formula & space group & case & theory & Be solution energy E$_{sol}$ [eV] & solution energy of Be at the solubility limit [eV] & lattice volume change per dissolved beryllium atom [Å³] \\
\hline
Ti$_3$AlC$_4$ & Pm$\bar{3}$m & single beryllium impurity atom & DFT (r2SCAN) & 1.35 & 1.78 & 6.6 \\
Ni$_7$PdSi$_8$ & P$\bar{1}$ & single beryllium impurity atom & DFT (r2SCAN) & 0.12 & 0.62 & -4.7 \\
monoclinic FeGe & - & single beryllium impurity atom & DFT (r2SCAN) & 0.13 & 0.43 & -7.3 \\